Compound	Space group	System	Functional	Result
cubic CaPd₇	Fm3̄m	-	r2SCAN+D3(BJ)-ATM+SOC	electronic density of states near the Fermi level (within about 0.2 eV) 1.254 states/eV per atom
trigonal Hf₄V₂CN	P3̄m1	-	DFT (r2SCAN)	electronic density of states near the Fermi level (within about 0.2 eV) 0.708 states/eV per atom; spin polarisation in the vicinity of the Fermi level 12.13 %; maximum spin magnetic moment on a single atom 1.820 μ_B
orthorhombic LuCu₄Ga	Cmmm	-	LDA (VWN)	electronic density of states near the Fermi level (within about 0.2 eV) 0.456 states/eV per atom
SrZrAu2	P4/mmm	on the lattice of SrZrPt2	DFT (LDA)	electronic density of states near the Fermi level (within about 0.2 eV) 0.928 states/eV per atom; Fermi velocity averaged over the Fermi surface 3.515 10⁵ m/s